When Ba2LaTaO6 in R-3 (-3% biaxial strain in the (0001) plane) is calculated with DFT-r2SCAN, the lowest optical phonon at the zone centre (negative if imaginary) is -70.58 cm⁻¹, the mean electronic relative permittivity is 4.312, the long-wavelength refractive index (mean over directions) is 2.077 and the birefringence (extraordinary less ordinary index) is -0.017.

When BaAuSeF in P4/nmm is calculated with DFT-PBEsol, the lowest optical phonon at the zone centre (negative if imaginary) is -56.04 cm⁻¹.